DFT results

## ordered SnS1.5Se0.5 [C2/m], ultrathin sheet, 1 layer
rev-vdW-DF2 results
electron affinity: 5.5 eV

## TaAsO5 [P4/n], (100) surface, 16.6 Å film
PBEsol results
electron affinity: 5.3 eV

## CsLiCd3O4 [Cm], (010) surface, 3.7 Å film
HSE06 results
electron affinity: 1.6 eV

## YAgS2 [C2/m], (110) surface, 11.5 Å film
r2SCAN+D3(BJ)-ATM+SOC results
electron affinity: 3.0 eV

## SnZrS4(110) surface [Imma], 10.3 Å film
rSCAN results
electron affinity: 5.1 eV

## Sr2ZnNBi [P21/m], (010) surface, 4.2 Å film
vdW-DF-cx results
electron affinity: 1.4 eV

## ordered Hg0.2Zn0.8S0.6Te0.4(11-20) surface [R3m], 8.1 Å film
PBEsol results
electron affinity: 4.1 eV

## orthorhombic SiP2 [Pnma], ultrathin sheet, 2 layers
r2SCAN+D3(BJ) results
electron affinity: 4.2 eV

## CaTi2WO8 [C2/m], (010) surface, 9.6 Å film
PBEsol results
electron affinity: 5.2 eV

## AcFBrI, chlorine dopant on a fluorine site (Cl(F)) in a sheet, 1 in 9
PBEsol results
electron affinity: 3.1 eV

## Ga2NP, (110)-oriented slab, about 9 Å thick (on the ordered crystal's own axes), with Sb for the outermost P
LDA results
electron affinity: 4.0 eV

## RhSbSe4 [C2/m], ultrathin sheet, 3 layers
LDA results
electron affinity: 5.0 eV

## ScInSnF6 [P3], sheet, 2 layers
v2-sregTM results
remark: doubtful
electron affinity: 4.8 eV

## ordered Rb0.5K0.5CdAs(11-20) surface [P-3m1], 11.3 Å film
mBEEF results
electron affinity: 3.3 eV

## TaScS4 [P2/m], ultrathin sheet, 2 layers
vdW-DF results
electron affinity: 6.0 eV

## 16H polytype of CdI2 [P63mc], ultrathin sheet, 2 layers
rVV10 results
electron affinity: 4.2 eV